Ti3Ge2(211) surface in P4/mbm was studied in DFT (r2SCAN), where its WF equals 4.11 eV.

Within DFT (r2SCAN), ScVGe(001) surface in I4/mmm is found to have a WF of 2.87 eV.

Within DFT (r2SCAN), the (001) surface of ScPtCd in Cmcm is found to have a WF of 4.03 eV.

Within DFT (r2SCAN), Hf6CN2(0001) surface in P-31m is found to have a WF of 4.72 eV.

Within DFT (r2SCAN), the (130) surface of Ce3GeTe2 in C2/m is found to have a WF of 3.34 eV.

AgBiTe(001) surface in C2/m was studied in r2SCAN+rVV10, where its WF equals 4.70 eV.

The (114) surface of ZrGa2 in I41/amd was studied in r2SCAN+rVV10, where its WF equals 4.27 eV.

Ti4ZnAl11(112) surface in P4/mmm was studied in DFT (r2SCAN), where its WF equals 4.24 eV.

Within DFT (r2SCAN), Ti4CuO2(130) surface in Cmcm is found to have a WF of 3.54 eV.

Within DFT (r2SCAN), TiVMo2(111) surface in Fm-3m is found to have a WF of 3.93 eV.

Within DFT (r2SCAN), orthorhombic perovskite CaVO3(121) surface is found to have a WF of 4.18 eV.

RhAu4(110) surface in I4/m was studied in r2SCAN+rVV10, where its WF equals 5.23 eV.